Task: estimate the r²SCAN result for A15 IrTi₃ (uniaxial strain ∥ [001]: +2%, transverse dimensions constant).
Answer: calculated VBM–CBM gap 0.00 eV
In experiments on unstrained IrTi3 (A15, Pm-3n), the band gap is 0 eV (a metal, no gap).

Task: estimate the EV93 result for AlH₅Na₂ (P4/mmm) ((110) in-plane biaxial strain of +3.6%).
Answer: calculated VBM–CBM gap 2.65 eV

Q: What does GGA-PBEsol give for Ni₂YZn (Pmma) (+3.6% shear, axes [100] and [001])?
A: The calculated VBM–CBM gap is 0.00 eV.

Task: estimate the HSE result for Al2GaP2As (I4mm) (+1% biaxial strain in the (110) plane).
Answer: calculated VBM–CBM gap 0.00 eV